First-principles data

NbAl3 (niobium trialuminide) in I4/mmm, N_i, NH3 and H2 partial pressures of 1 bar each, compound formation neglected by RPBE on rescaled r²SCAN geometries (remark: not checked against measurements) -> log10 of the nitrogen solubility (atoms per host atom) at 100 °C -20.8, log10 of the nitrogen solubility (atoms per host atom) at 400 °C -11.1, log10 of the nitrogen solubility (atoms per host atom) at 800 °C -6.4